Task: estimate the r2SCAN+rVV10 result for a shorted capacitor of polar (Pca21) Hf0.5Zr0.5O2 (001) on Ti-ended TiN(111) and under RuAl(110) (8 cation planes thick, ordered alloy, rock-salt TiN and CsCl-type RuAl strained to fit the film, abrupt single-domain model, polarization counted from cubic fluorite, polarized toward the top interface, planes counted from the interface that the polarization points away from) (remark: not checked against measurements).
Answer: density of states at the Fermi level in cation plane 7 0.0048 per eV per cation and density of states at the Fermi level in cation plane 8 0.090 per eV per cation